Calculated properties

band alignment (HSE06, as a correction to r2SCAN+rVV10) gives RbKNa2Bi2Si2O7(CO3)2(001) surface [P2] (against: Si) an electron barrier height Φ_e from Si at the most stable surface calculated with HSE06 of 4.19 eV, a HSE06 hole barrier Φ_h from Si at the lowest-energy surface of -0.42 eV and a minimum band offset relative to silicon (HSE06) of -0.42 eV.